Within rev-vdW-DF2, the reaction Ti(CH3)Cp2* → Ti(CH3)(Cp)* + (Cp)* on N/Ti-terminated TiN(100) is found to have a Ti-C bond length in the transition state (breaking bond) of 3.02 angstrom, an abs(ν_imag) at the TS, rigid slab of 101 1/cm, a net QTAIM charge on the adsorbate in the transition state of -0.41 e and a change in forward activation energy on including zero-point energy of -0.01 eV.